DFT results

According to LDA, Ca₂MgAu (space group Cmmm) has a DOS within ~0.4 eV of E_F of 0.685 states/eV per atom.
According to r2SCAN, Ag₂AlF₅ (space group Immm) has a unit-cell parameter a of 3.689 angstrom, a lattice parameter b of 5.638 angstrom, a cell length c of 9.928 angstrom, a mass density of 5.431 g cm⁻³ and a mean nearest-neighbour (NN) spacing of 1.957 angstrom.
According to Stillinger-Weber (force field), Hg₅S₃Te₂ (space group Imm2) has a lowest optical phonon frequency at Γ (imaginary shown as negative) of 35.66 cm⁻¹.
According to r2SCAN, Lu₇InO₁₂ (space group Pm) has a lowest optical phonon frequency at Γ (imaginary shown as negative) of -50.29 cm⁻¹, an ε_∞ (isotropic average) of 4.614 and a static refractive index n(0) averaged over directions of 2.148.
At the r2SCAN level, SrRuHgH₆ (space group R3m) shows a volume per atom of 11.4 Å^3/atom.
According to PET-OMat-S (machine-learned potential), GaSc₂In₃N₆ (space group P3m1) has a single-crystal elastic constant C44 of 79.03 GPa, a VRH Poisson's ratio of 0.291, a v_L (polycrystal) of 6.527 km s⁻¹, a polycrystalline shear wave velocity of 3.546 km s⁻¹ and a Θ_D (elastic) of 514.6 K.
According to vdW-DF-cx, Na₂Ag₂Cl₃Br (space group P4/mmm) has an orientationally averaged effective hole mass (harmonic average) of 0.578 m_e, an isotropic shear modulus μ (Hill approximation) of 11.12 GPa, a Young's modulus E in the Hill approximation of 30.49 GPa, a highest zone-center phonon frequency of the computed cell of 233.0 cm⁻¹, a formation energy referenced to the Pm3̄m phases of Na₄Cl₃Br and Ag₄Cl₃Br of 8.009 meV atom⁻¹ and a VRH Poisson's ratio of 0.371.
According to PET-OMAD-S (machine-learned potential), Mg₂Y₂LuIn (space group P3̄m1) (ε_biax = -0.75% in the (0001) plane) has a lowest optical phonon frequency at Γ (imaginary shown as negative) of 69.48 cm⁻¹.
According to HSE06, Pb₂Ge₃ (space group C2/m) has a computed bandgap of 0.00 eV.
According to WC, Cs₃Li₃P₂ (space group R3̄m) (remark: doubtful) has an orientationally averaged effective hole mass (harmonic average) of 2.045 m_e.
At the PBEsol level, KLi₂F₃ (space group I4/mmm) shows a volume per atom of 11.5 Å^3/atom.
According to HSE06, Bi₂AsN (space group P4/mmm) (same cell size and shape as Y₂AsN) (remark: without LO-TO splitting) has a highest-frequency Γ mode without LO–TO splitting of 176 cm⁻¹.